DFT results

HI adsorbed on bare monoclinic HfO2(-111), coverage 0.76 per nm², reacted: split into I (on Hf) and H (on O), 1 I-H bond opened | RPBE-D3//r²SCAN+rVV10 (remark: not checked against measurements; other products may be lower) | ΔE_ads, reactive, from the gas phase (exothermic < 0): -1.87 eV
Ti(OiPr)4 adsorbed on fluorinated rutile TiO2(110), with 5.2 terminal F and 5.2 bridging F per nm², coverage 0.65 per nm², reacted: split into TiC9H21O3 (on F) and C3H7O (on Ti), 1 Ti-O bond opened | r²SCAN+rVV10 (remark: not checked against measurements; depends on the slab's thickness; the surface is metastable, as it has a lower form; other products may be lower) | ΔE_ads, reactive, from the gas phase (exothermic < 0): -1.80 eV
TaF5 adsorbed on silicon (100)-(2×1) terminated with one Cl per dimer atom, coverage 0.85 per nm², reacted: TaF5Cl (with Cl from the surface, on Si) | RPBE-D3//r²SCAN+rVV10 (remark: not checked against measurements; counts from the monomer, though the vapour can be largely dimers; other products may be lower) | ΔE_ads, reactive, from the gas phase (exothermic < 0): -0.04 eV
HBr on GaN(0001) with H bonded to the outermost Ga layer, one free Ga site per four, coverage 0.95 per nm², reacted: split into Br (on Ga) and H2 (with H from the surface, unbound), 1 Br-H bond opened | rev-vdW-DF2//r²SCAN+rVV10 (remark: not checked against measurements; the slab has an unscreened polarization field; other products may be lower) | ΔE_ads, reactive, from the gas phase (exothermic < 0): -1.40 eV
Hf(NMe2)4 adsorbed on bare rutile GeO2(110), coverage 0.93 per nm², reacted: split into HfC6H18N3 (on Ge and O) and C2H6N (on Ge), 1 Hf-N bond opened | ωB97M-V//r²SCAN+rVV10 (remark: not checked against measurements; depends on the slab's thickness; other products may be lower) | ΔE_ads, reactive, from the gas phase (exothermic < 0): -5.01 eV
Si2Cl6/fluorinated rutile-SnO2(110) (F_t 4.7 nm⁻², F_br 4.7 nm⁻²), coverage 0.78 per nm², reacted: split into SiCl4 (unbound) and SiF2Cl2 (with F2 from the surface, unbound), 1 Si-Si and 1 Si-Cl bonds opened and 1 Si-Cl bond formed | r²SCAN+rVV10 (remark: not checked against measurements; electrons probably enter the slab's conduction band, so it's sensitive to the cell and method; depends on the slab's thickness; other products may be lower) | ΔE_ads, reactive, from the gas phase (exothermic < 0): -2.26 eV
GaMe3 adsorbed on Ge(100)-(2×1), with one SH and one H on each dimer, and every SH on the same side of the row, coverage 0.78 per nm², reacted: split into GaC2H7S (with SH from the surface, unbound) and CH3 (on Ge), 1 Ga-C bond opened | ωB97M-V//r²SCAN+rVV10 (remark: not checked against measurements; other products may be lower) | ΔE_ads, reactive, from the gas phase (exothermic < 0): -0.97 eV
ZnEt2 adsorbed on fluorinated α-Al2O3(1-102), with 8.2 terminal F and 8.2 bridging F per nm², coverage 0.82 per nm², reacted: split into ZnC2H5 (on F) and C2H5 (on Al), 1 Zn-C bond opened | r²SCAN+rVV10 (remark: not checked against measurements; the surface is metastable, as it has a lower form; other products may be lower) | ΔE_ads, reactive, from the gas phase (exothermic < 0): -2.47 eV
CF2 on the GaAs(100) 2×2 reconstruction, As-dimer terminated, one H per dimer, coverage 0.78 per nm², reacted: its C on 2 As, inserted into a surface bond, and in the surface 1 As-As bond opened | HSE06-D3//r²SCAN+rVV10 (remark: not checked against measurements; other products may be lower) | ΔE_ads, reactive, from the gas phase (exothermic < 0): -1.88 eV
β-Si3N4(0001) with 6.0 Cl and 6.0 NH per nm² and adsorbed NH2, coverage 0.67 per nm², reacted: its N on 1 Si, Cl came loose from the slab, and in the surface 1 Si-Cl bond opened | rev-vdW-DF2//r²SCAN+rVV10 (remark: not checked against measurements; other products may be lower) | ΔE_ads, reactive, from the gas phase (exothermic < 0): -1.06 eV
Zn(CH2CH3)2 on a clean GaP(110) slab, coverage 0.80 per nm², reacted: split into ZnC2H5 (on P) and C2H5 (on Ga), 1 Zn-C bond opened | r²SCAN+rVV10 (remark: this method missed its lab check; other products may be lower) | ΔE_ads, reactive, from the gas phase (exothermic < 0): -1.80 eV
SiH2(NEt2)2 adsorbed on bare Ta(110), coverage 0.81 per nm², reacted: split into SiC8H21N2 (on Ta) and H (on Ta), 1 Si-H bond opened | vdW-DF2 (remark: the same calculation in r2SCAN+rVV10 missed its lab check; other products may be lower) | ΔE_ads, reactive, from the gas phase (exothermic < 0): -2.16 eV